Task: estimate the r²SCAN+rVV10 result for Ni2Co3V3B9N9Cl16 in P3m1, #156.
Answer: E_form -1.34 eV/atom

Q: What does DFT-r2SCAN give for CsHgS in Cmmm?
A: The E_form is -0.78 eV/atom.

Task: estimate the DFT-r2SCAN result for VNiC in P-1, #2.
Answer: E_form -0.33 eV/atom

Task: estimate the r²SCAN+rVV10 result for Cs2Cd3Te4 in Ibam, #72.
Answer: E_form -0.87 eV/atom

Q: What does r²SCAN+U give for NiFeHfO5 in Pbam?
A: The E_form is -2.18 eV/atom.

Q: What does r²SCAN+rVV10 give for NiHfTe in P4/nmm?
A: The E_form is -0.43 eV/atom.

Task: estimate the DFT-r2SCAN result for NbAuSn2 in P31.
Answer: E_form -0.14 eV/atom

Q: What does DFT-r2SCAN give for Cd2Zn3O5 in P4/mmm?
A: The E_form is -1.31 eV/atom.

Q: What does DFT-r2SCAN give for BaCr5Fe3 in Amm2, #38?
A: The E_form is 0.29 eV/atom.

Q: What does r²SCAN+U give for BaNi2TiO6 in Cm, #8?
A: The E_form is -2.18 eV/atom.

Task: estimate the r²SCAN+U result for LaMnAlO4 in P3, #143.
Answer: E_form -3.13 eV/atom

Task: estimate the DFT-r2SCAN result for Al2MoO5 in C2/m, #12.
Answer: E_form -2.79 eV/atom

Q: What does r²SCAN+U give for Bi2Fe2O7 in P1?
A: The E_form is -1.32 eV/atom.

Q: What does r²SCAN+D4 give for gray antimony (Sb)?
A: The E_form is 0.00 eV/atom.
As measured, Sb (amorphous, IV explosive) has a formation enthalpy of 2.54 kcal/mol (298 K).

Task: estimate the DFT-r2SCAN result for Sr2HfO3 in Immm, #71.
Answer: E_form -2.93 eV/atom

Q: What does r²SCAN+rVV10 give for SbSe2 in C2/m, #12?
A: The E_form is -0.23 eV/atom.